DFT results

compound  case  method  remark  O 1s XPS binding energy shift (initial-state approximation) referenced to the mean of all O sites in the defect-free film [eV]  defect-induced initial-state shift in the O 1s binding energy of the same atom [eV]
a-Ga-Zn-O (cation ratio Ga:Zn = 5:1)  O atom (bonded to 4 Ga; 3.26 Å from the defect) at interstitial H (charge +1; as a hydroxyl; nearest metals Ga at 2.5 Å, Ga at 2.5 Å, Zn at 2.5 Å, Zn at 2.5 Å and Ga at 2.6 Å)  DFT-r2SCAN  not checked against measurements; a learned potential made the glass; includes a lasting rearrangement of the glass; without the cell's charged background, about 0.2 eV higher per unit of positive charge; with the core hole its sign may differ  0.34  0.02
amorphous form of InGaZnO4  O atom (bonded to 2 In and 1 Ga; 3.93 Å from the defect) at interstitial H (charge +1; as a hydroxyl; nearest metals Zn at 2.3 Å, Zn at 2.3 Å, Zn at 2.5 Å, In at 2.6 Å and Ga at 2.9 Å)  DFT-r2SCAN  not checked against measurements; a learned potential made the glass; without the cell's charged background, about 0.2 eV higher per unit of positive charge; with the core hole its sign may differ  -0.23  0.10